r2SCAN meta-GGA predicts that the DyCo2Ge2 (116) surface (I4/mmm) has a surface formation energy of 1.45 J m-2.
r2SCAN meta-GGA predicts that ZrV47N24 (Cm) has an incompressibility of 283 GPa.
r2SCAN meta-GGA gives alpha-trititanium pentaoxide a highest magnetic moment on any atom of 0.52 μ_B, a μ0M of 0.25 T, an absolute value of the spin polarization at EF of 100 % and a ferromagnetic stabilization energy relative to the lowest competing magnetic order of 5 meV per magnetic atom.
r2SCAN meta-GGA gives CuPdSe2 (Pmna) a formation enthalpy of -0.26 eV atom⁻¹.